Calculated properties

| crystal | space group | system | functional | remark | result |
|---|---|---|---|---|---|
| InGaAlN3 | P3m1, No. 156 | neutral N self-interstitial (N_i), 36 atoms per supercell | PBE+D3(BJ) | - | total spin magnetic moment of the cell 1 μ_B; largest atomic spin magnetic moment 0.524 μ_B |
| CoRuCuAl | I-4m2 | Fe substituting for Cu, 1 in 8 | PBEsol | doubtful | total spin magnetic moment of the cell 12.98 μ_B |